DFT results

## Tl3Eu (space group P63/mmc)
r2SCAN meta-GGA results
G: 8 GPa
Young's modulus: 22 GPa

## SnBaF6 (space group R-3m)
r2SCAN+rVV10 results
G: 28 GPa
Young's modulus: 72 GPa

## pekovite (SrSi2B2O8)
r2SCAN meta-GGA results
G: 63 GPa
Young's modulus: 155 GPa

## MnBO3 (space group C2/c)
r2SCAN+U results
G: 76 GPa
Young's modulus: 196 GPa

## YMgAu (space group P-62m)
r2SCAN meta-GGA results
G: 25 GPa
Young's modulus: 67 GPa

## Ti2Ge (space group P-62m)
r2SCAN meta-GGA results
G: 81 GPa
Young's modulus: 205 GPa

## SnAgF6 (space group P-1)
r2SCAN meta-GGA results
G: 14 GPa
Young's modulus: 35 GPa

## MoLiP2O7 (space group P21)
r2SCAN+U results
G: 42 GPa
Young's modulus: 104 GPa

## Ga7Ni2Y2Ge (space group I4mm)
r2SCAN meta-GGA results
G: 53 GPa
Young's modulus: 134 GPa

## ordered RhIn0.75Al0.25 (space group P4/mmm)
r2SCAN meta-GGA results
G: 77 GPa
Young's modulus: 202 GPa

## TaYSr2O6 (space group P21/c)
r2SCAN meta-GGA results
G: 80 GPa
Young's modulus: 203 GPa

## Ga2CoHf6 (space group P-62m)
r2SCAN meta-GGA results
G: 68 GPa
Young's modulus: 173 GPa

## ZnV3O7 (space group Pnma)
r2SCAN+U results
G: 38 GPa
Young's modulus: 98 GPa

## SnPdSr (space group Pnma), no spin
r2SCAN meta-GGA results
G: 23.7 GPa
Young's modulus: 63.1 GPa

## Rb3SeF (space group Pm-3m)
r2SCAN+rVV10 results
G: 14 GPa
Young's modulus: 36 GPa

## GaGeAs (space group Imm2)
r2SCAN+rVV10 results
G: 49 GPa
Young's modulus: 120 GPa